Task: estimate the HSE06 result for monoclinic MgCd5S4Te2 [No. 8].
Answer: calculated largest spacing between adjacent energy levels near the Fermi level 1.724 eV and calculated occupied-unoccupied gap 1.724 eV

Task: estimate the AM05 result for rhombohedral Zn6S5Te [No. 146].
Answer: calculated largest spacing between adjacent energy levels near the Fermi level 1.702 eV and calculated occupied-unoccupied gap 1.702 eV

Task: estimate the HSE06 result for a neutral lanthanum vacancy in orthorhombic CsLa2CuSe4 [No. 63] (32-site supercell).
Answer: calculated largest spacing between adjacent energy levels near the Fermi level 0.896 eV, calculated occupied-unoccupied gap 0.426 eV, total magnetization of the cell 3 μ_B and largest local magnetic moment (spin contribution) 0.313 μ_B

Task: estimate the HSE06 result for a nitrogen atom occupying a sulfur lattice site (5-fold site) in monoclinic SnGe3S2Te2 [No. 6] (1/8 substitution).
Answer: calculated largest spacing between adjacent energy levels near the Fermi level 0.624 eV and calculated occupied-unoccupied gap 0.000 eV

Q: What does HSE06 give for HfSiO4 [I41/amd]?
A: The calculated largest spacing between adjacent energy levels near the Fermi level is 7.229 eV and the calculated occupied-unoccupied gap is 7.229 eV.
Experiment gives HfSiO4 (amorphous) a band gap of 6.0 eV.

Q: What does rSCAN give for a lead atom occupying a gallium lattice site (next to 4 P) in rhombohedral Ga3Al4P6As [No. 160] (1/9 substitution)?
A: The calculated largest spacing between adjacent energy levels near the Fermi level is 0.775 eV and the calculated occupied-unoccupied gap is 0.000 eV.

Q: What does r2SCAN give for Ni substituting for V in scheelite-type YVO4 [I41/a] (10% Ni) (remark: doubtful: the cells may be in different spin or electronic states, so their differences needn't come from the stated change)?
A: The calculated largest spacing between adjacent energy levels near the Fermi level is 1.344 eV and the calculated occupied-unoccupied gap is 0.233 eV.
Experimentally, undoped YVO4 (I41/amd) has a band gap of 3.5 eV (host of activated phosphor).

Task: estimate the ωB97X result for a selenium atom occupying a sulfur lattice site (3-fold site) in monoclinic Sb2STe2 [No. 8] (1/6 substitution) (remark: doubtful).
Answer: calculated largest spacing between adjacent energy levels near the Fermi level 3.110 eV and calculated occupied-unoccupied gap 3.110 eV